crystal, symmetry, case, method, result, experiment
ordered Mg0.5Zn0.5O, P3m1, "neutral zinc on the magnesium site (Zn(Mg)) (site 2 of 2), calculated in a cell of 32 atoms", PBE0@PBE, theoretical widest gap near the Fermi level 3.931 eV; theoretical gap between filled and empty levels 3.931 eV, Mg0.5Zn0.5O (alloy): band gap = 4.5 eV (film)
BeNi3Al2, -, "(010) film, about 12 Å thick ({110} on the underlying cubic axes), with Si for the outermost Al", GGA-PBEsol, theoretical band gap 0.0 eV, -
GaAlN2, Pmn21, "(100) surface, 6.3 Å film", GGA-PBEsol, ionization potential 5.9 eV, -
hcp Y, P63/mmc, "(10-11) surface, 10.9 Å film", MEAM (force field), surface energy 1.7 J/m², -
CrSi2-type tantalum digermanide, -, "(0001) facet, t_film = 11.2 Å", PET-OMAD-S (machine-learned potential), surface energy 1.7 J/m², -
ordered W0.75Mo0.25S2, Pmm2, "substitutional iron impurity at the tungsten site (Fe(W)) (site 2 of 3), substitution level 1/6", r2SCAN+D3(BJ), substitution energy 3.1 eV, -
MoSTe3W, Pmc2_1, -, MS2, theoretical smallest direct gap 0.865 eV, -
SiO2, -, "(001) film, about 7 Å thick", r2SCAN+rVV10, ionization potential 8.4 eV, -